{"formula": "Hg2BrF3", "sg": "Cm, no. 8", "xc": "HSE06+D3", "net magnetization [μB/atom]": 0.0}